Compound & Space group & Case & Functional & Remark & Density of states within about 0.4 eV of the Fermi level [states/eV per atom] \\
\hline
hexagonal MoSnSe4 & P-6m2, hexagonal & phosphorus incorporated on the selenium sublattice (P_Se) (next to 3 Mo), substituted fraction x = 1/16 & LDA & - & 0.361 \\
Pd6Au3In2Bi & Fmmm & Cd substituting for Au (next to 4 Bi and 8 Pd), 1 in 6 & GGA-PBE & - & 0.398 \\
tetragonal MoSiC2 & P-4m2, tetragonal & phosphorus incorporated on the molybdenum sublattice (P_Mo), substituted fraction x = 1/8 & GGA-PBEsol & - & 0.612 \\
SrPt2 & Fd-3m & Ba substituting for Sr, 1 in 8 & GGA-PBEsol & - & 0.555 \\
HfZr2CN2 & P3m1 & neutral H interstitial, 24-atom cell & r²SCAN & - & 0.279 \\
orthorhombic ZrSc2As2Se2 & Pmmm, orthorhombic & tin incorporated on the scandium sublattice (Sn_Sc) (next to 4 As and 2 Se), 25% Sn doping, +4.5% biaxial strain in the (010) plane ({001} in the parent tetragonal cell) & r²SCAN & - & 0.268 \\
Ag & Fm-3m & - & GGA-PBE & doubtful & 0.303 \\
rhombohedral GaCuTe2 & R3m, rhombohedral & - & GGA-PBE & - & 0.203 \\
CoB & Pnma & Fe substituting for Co, 6.25% Fe & GGA-PBEsol & doubtful & 0.380 \\
Mg5S4Te & R-3m & neutral Mg vacancy (site 2 of 3), 30-atom cell & GGA-PBEsol & - & 0.151 \\
monoclinic Mo2ZrHfS8 & Pm, monoclinic & - & r2SCAN+D3(BJ) & doubtful & 0.150 \\
Cu2Se & Cmcm & As substituting for Se, 25% As & PBE+D3(BJ)+SOC & - & 0.186 \\
trigonal ReNbSi & P31m, trigonal & neutral rhenium-on-silicon antisite defect (Re_Si) (6-fold site), 27-atom supercell & GGA-PBEsol & - & 0.579 \\
hexagonal WSiC2 & P63mc, hexagonal & neutral tungsten monovacancy (V_W), 32-atom supercell & RPBE & - & 0.316 \\
cubic Ir3Ag & Pm-3m, cubic & - & GGA-PBEsol & - & 1.495 \\
cubic Ta3ZrC4 & Pm-3m, cubic & neutral carbon monovacancy (V_C) (next to 6 Ta), 32-atom supercell & GGA-PBEsol & - & 0.294 \\